DFT results

SrGeO4H2 in I-42d
functional: r²SCAN
calculated band gap: 4.98 eV

Al1 Ba2 F7 in P4/nmm, no. 129
functional: HSE06
calculated band gap: 7.64 eV